DFT results

r2SCAN+rVV10 run on cubic rubidium hexabromostannate finished: electron effective mass = 0.35 mₑ
r2SCAN run on AlZn₃Zr₃ (Imm2, orthorhombic) finished: free-carrier plasma frequency = 3.40 eV, r.m.s. Fermi speed = 3.34 ×10⁵ m/s, ρλ = 16.5 ×10⁻¹⁶ Ω m², smallest intraband plasma frequency = 1.94 eV, ω_p,max = 4.80 eV, electrical resistivity times electron mean free path (ρ·λ) for transport along the best axis = 8.72 ×10⁻¹⁶ Ω m²
r2SCAN+U run on K2Mn3V2O8(CO3) (P63/m) finished: number of electrons in occupied 2p states per C atom = 1.4, centre of gravity of the occupied C 2p states with respect to the top of the valence band = -6.84 eV, number of electrons in occupied 2p states per O atom = 4.9, centre of gravity of the occupied O 2p states with respect to the top of the valence band = -3.62 eV
r2SCAN+rVV10 run on Ba2PdBi3 (Pmm2) finished: λ_dip (reflectance) = 740 nm, reflectance at the dip = 42 %
HSE06 run on NaLi3Mg4F12 (Im-3) finished: computed E_gap = 9.6 eV
r2SCAN run on PtTa₃ (Pm3̄n, cubic) finished: interband ε_2 at 0.5 eV = 84, interband ε_2 at 0.75 eV = 53, interband ε_2 at 1 eV = 45, interband ε_2 at 1.25 eV = 40, interband ε_2 at 1.5 eV = 41, interband ε_2 at 2 eV = 35
r2SCAN run on Ga₂Rh₄CoCr (P4/mmm, tetragonal) finished: number of electrons in occupied 3d states per Cr atom = 4.8, centre of gravity of the occupied Cr 3d states with respect to the Fermi energy = -2.27 eV, number of electrons in occupied 3d states per Co atom = 7.6, centre of gravity of the occupied Co 3d states with respect to the Fermi energy = -2.13 eV, number of electrons in occupied 4d states per Rh atom = 8.4, centre of gravity of the occupied Rh 4d states with respect to the Fermi energy = -2.92 eV
r2SCAN run on rhombohedral Fe₁₇Gd₂ finished: 450 nm reflectance = 52 %, 550 nm reflectance = 53 %, 633 nm reflectance = 55 %, 650 nm reflectance = 55 %
r2SCAN run on CsTl(HF2)2 (I422) finished: ⟨V_Bader⟩(Cs) = 33.0 Å^3, ⟨V_Bader⟩(Tl) = 30.9 Å^3, ⟨V_Bader⟩(H) = 0.9 Å^3, ⟨V_Bader⟩(F) = 17.1 Å^3
r2SCAN run on Rh₂Ni₂Zr₃As₄ (Pm, monoclinic) finished: cell volume per atom = 17 Å3/atom
r2SCAN run on Ag3Pd3Se8 (R-3m) finished: minimum palladium–selenium bond distance d_min = 2.53 Å, minimum silver–selenium bond distance d_min = 2.59 Å
r2SCAN run on Sn₂Pd₅Sr (Immm, orthorhombic) finished: bulk elastic modulus = 102 GPa
r2SCAN+U+rVV10 run on MnRe₂O₈ (manganese(II) perrhenate) (C2/m, monoclinic) finished: V_zz at the Mn nucleus = 1.29 ×10²¹ V/m², Mn-site field-gradient asymmetry parameter = 0.06, Mn quadrupolar coupling magnitude = 10.3 MHz, highest Mn NQR frequency = 3.09 MHz, V_zz at the Re nucleus = -11.0 ×10²¹ V/m², Re-site field-gradient asymmetry parameter = 0.85
r2SCAN+rVV10 run on Bi₃In₂La (Cmmm, orthorhombic) finished: V_zz at the La nucleus = -3.36 ×10²¹ V/m², La-site field-gradient asymmetry parameter = 0.38, La quadrupolar coupling magnitude = 16.7 MHz, highest La NQR frequency = 3.53 MHz
r2SCAN run on Ni₃Fe₂ (C2/m, monoclinic) (remark: metallic, and in good metals electrons carry most of the heat) finished: bulk/shear modulus ratio = 2.69, longitudinal acoustic velocity = 5.88 km s⁻¹, v_t = 2.93 km s⁻¹, average speed of sound = 3.29 km s⁻¹, T_D = 439 K, κ_min = 1.3 W m-1 K-1
r2SCAN + spin-orbit coupling run on MgCuRbTe₂ (Cmme, orthorhombic) finished: hole-band spin splitting = 0.00 meV, spin-splitting parameter α of the valence band = 0.00 eV Å, spin splitting of the conduction band = 0.00 meV, coefficient α of the linear-in-k spin splitting in the conduction band = 0.00 eV Å